- CaMg6In6 intermetallic (Immm): r2SCAN average atomic basin volume of calcium from Bader analysis 16.7 Å³, average atomic basin volume of magnesium from Bader analysis 8.1 Å³, average atomic basin volume of indium from Bader analysis 41.3 Å³
- Y6NiGa2 intermetallic (P-62m): r2SCAN average atomic basin volume of yttrium from Bader analysis 20.8 Å³, average atomic basin volume of nickel from Bader analysis 33.1 Å³, average atomic basin volume of gallium from Bader analysis 37.4 Å³
- La3RhGa3Si2 (lanthanum rhodium gallium silicide) (P-62m): r2SCAN average atomic basin volume of lanthanum from Bader analysis 22.1 Å³, average atomic basin volume of rhodium from Bader analysis 22.1 Å³, average atomic basin volume of gallium from Bader analysis 19.1 Å³, average atomic basin volume of silicon from Bader analysis 25.8 Å³
- ZnMnCr4Te8 (F-43m): r2SCAN+rVV10 average atomic basin volume of zinc from Bader analysis 17.4 Å³, average atomic basin volume of manganese from Bader analysis 16.9 Å³, average atomic basin volume of chromium from Bader analysis 12.3 Å³, average atomic basin volume of tellurium from Bader analysis 35.9 Å³
- Ca2IrPd3Sb4 (P-4m2): r2SCAN average atomic basin volume of calcium from Bader analysis 15.0 Å³, average atomic basin volume of iridium from Bader analysis 25.3 Å³, average atomic basin volume of palladium from Bader analysis 22.6 Å³, average atomic basin volume of antimony from Bader analysis 25.1 Å³
- RbKTe5 (rubidium potassium telluride) (Cm): r2SCAN+rVV10 average atomic basin volume of rubidium from Bader analysis 28.4 Å³, average atomic basin volume of potassium from Bader analysis 23.3 Å³, average atomic basin volume of tellurium from Bader analysis 42.4 Å³
- PbNi3(P2O7)2 (P21/c): r2SCAN+U average atomic basin volume of lead from Bader analysis 21.0 Å³, average atomic basin volume of nickel from Bader analysis 9.1 Å³, average atomic basin volume of phosphorus from Bader analysis 2.8 Å³, average atomic basin volume of oxygen from Bader analysis 13.7 Å³
- ScPd5 (Cmmm): r2SCAN average atomic basin volume of scandium from Bader analysis 9.7 Å³, average atomic basin volume of palladium from Bader analysis 16.6 Å³
- In3AlSb4 (indium aluminum antimonide) (P-43m): r2SCAN+rVV10 average atomic basin volume of indium from Bader analysis 27.2 Å³, average atomic basin volume of aluminum from Bader analysis 10.9 Å³, average atomic basin volume of antimony from Bader analysis 43.3 Å³
- BaWF5 (C2/c): r2SCAN+U average atomic basin volume of barium from Bader analysis 25.4 Å³, average atomic basin volume of tungsten from Bader analysis 14.7 Å³, average atomic basin volume of fluorine from Bader analysis 17.1 Å³
- Cu2Al2SeS3 (C2): r2SCAN average atomic basin volume of copper from Bader analysis 14.1 Å³, average atomic basin volume of aluminum from Bader analysis 5.5 Å³, average atomic basin volume of selenium from Bader analysis 31.2 Å³, average atomic basin volume of sulfur from Bader analysis 27.5 Å³
- Rb2Li2NpSe4 (rubidium lithium neptunium selenide) (C2/m): r2SCAN+rVV10 average atomic basin volume of rubidium from Bader analysis 28.6 Å³, average atomic basin volume of lithium from Bader analysis 3.6 Å³, average atomic basin volume of neptunium from Bader analysis 20.5 Å³, average atomic basin volume of selenium from Bader analysis 39.8 Å³
- NaLa(SeO4)2 (P-1): r2SCAN average atomic basin volume of sodium from Bader analysis 9.6 Å³, average atomic basin volume of lanthanum from Bader analysis 17.8 Å³, average atomic basin volume of selenium from Bader analysis 8.2 Å³, average atomic basin volume of oxygen from Bader analysis 16.4 Å³
- Ba2FeScO5 (barium iron scandium oxide) (Cmc21): r2SCAN+U average atomic basin volume of barium from Bader analysis 22.7 Å³, average atomic basin volume of iron from Bader analysis 9.7 Å³, average atomic basin volume of scandium from Bader analysis 8.9 Å³, average atomic basin volume of oxygen from Bader analysis 15.3 Å³
- ZrIrAl intermetallic (Amm2): r2SCAN average atomic basin volume of zirconium from Bader analysis 14.5 Å³, average atomic basin volume of iridium from Bader analysis 24.9 Å³, average atomic basin volume of aluminum from Bader analysis 11.2 Å³
- Pt9CuSb2 (platinum copper antimonide) (P4/mmm): r2SCAN average atomic basin volume of platinum from Bader analysis 16.7 Å³, average atomic basin volume of copper from Bader analysis 10.3 Å³, average atomic basin volume of antimony from Bader analysis 14.9 Å³